First-principles data

rev-vdW-DF2 predicts that H2O* → OH* + H* on Rh(111) precovered with 3.0 PF3/nm² (A = 1.01 nm²) (remark: this method missed its lab check on clean surfaces' barriers) has an activation barrier from the adsorbed reactant of 1.02 eV, a reverse activation barrier from the separately adsorbed products of 0.97 eV, an energy of the transition state relative to the gas-phase reactant of 0.44 eV and an energy of the transition state less that on the clean surface, both relative to the gas of 0.02 eV.